- CdNiLa$_2$Sb$_4$ (P$\bar{4}$m2): DFT-PBE density 7.404 g cm⁻³, average nearest-neighbor distance ⟨d$_{NN}$⟩ 3.010 Å, lattice parameter a 4.401 Å, lattice parameter c 10.84 Å, mean distance d$_{avg}$ of the 4 nearest atoms from the Cd site 2.823 Å
- Ba2BiTaO6 (Fm-3m): DFT (LDA) density 8.252 g cm⁻³, average nearest-neighbor distance ⟨d$_{NN}$⟩ 2.202 Å, lattice parameter a 8.491 Å, mean distance d$_{avg}$ of the 12 nearest atoms from the Ba site 3.006 Å
- ordered In$_{0.25}$Sc$_{0.5}$Al$_{0.25}$N (P3m1): DFT-PBE density 4.284 g cm⁻³, average nearest-neighbor distance ⟨d$_{NN}$⟩ 2.038 Å, lattice parameter a 3.446 Å, lattice parameter c 10.85 Å, mean distance d$_{avg}$ of the 4 nearest atoms from the Sc site 2.094 Å
- TiAgS$_2$ (C2/m): DFT-PBEsol density 4.991 g cm⁻³, average nearest-neighbor distance ⟨d$_{NN}$⟩ 2.381 Å, lattice parameter a 15.43 Å, lattice parameter b 3.322 Å, lattice parameter c 5.753 Å, conventional unit cell angle β 97.22 °